Calculated properties

Task: estimate the DFT (PBEsol) result for the BaAl2Te4 (101) surface (P4/nbm) (slab thickness = 7.8 Å).
Answer: surface energy 0.50 J/m2

Task: estimate the DFT (PBEsol) result for the Ba2Ag3In6 (10-10) surface (P-62m) (slab thickness = 7.4 Å).
Answer: surface energy 0.70 J/m2